DFT results

1. rhombohedral AlLaO3 in R-3c, As interstitial migration, path: the lowest for long-range travel, charge +3: r²SCAN (remark: rough, as the host's stress is far from linear; an unconfirmed saddle; a doubtful electronic state; it may have changed its form; not checked against measurements) migration energy at +1% strain under uniaxial stress along [100], most favorable orientation 1.156 eV